DFT results

Compound & Symmetry & System & Functional & Remark & net magnetic moment μ [μB per atom] \\
\hline
Ti7Cu3Al4 & P4mm, tetragonal & biaxial ε_∥ = -2%, (001) plane & PBE & - & 0.00 \\
HgCePd & P-62m, hexagonal & - & LDA & doubtful & 0.15 \\